First-principles data

Calculations on CdMnSe2 (cadmium manganese selenide) in Pmm2 with HSE06 (remark: not the ground state) yield a maximum local spin moment of 4.608 Bohr magnetons.